Computed values

formula	space group	functional	average atomic basin volume of cerium from Bader analysis [Å3]	average atomic basin volume of manganese from Bader analysis [Å3]	average atomic basin volume of bromine from Bader analysis [Å3]
Ce4MnBr5	C2/m, #12	r2SCAN+rVV10	24.4	28.5	39.0